Crystal, System, Functional, Result
β-Si3N4(0001) with 6.0 NH2 and 6.0 NH per nm², "etch step (*N)2(*NH)Si(SH) + HCl(g) → (*N)2(*NH)SiCl + H2S(g) (HCl replacing SH), 1.50 nm² cell", r²SCAN+rVV10, equilibrium length of the product's new Si-Cl bond 2.10 Å
H-terminated Si(110) (one H per surface Si atom), "etch step (*Si)(*SiH)2SiBr + HCl(g) → (*Si)(*SiH)SiBrCl + *SiH2 (HCl breaking the Si-Si chain bond), cell area 1.25 nm²", r²SCAN+rVV10, equilibrium length of the product's new Si-Cl bond 2.10 Å; equilibrium length of the product's new Si-H bond 1.51 Å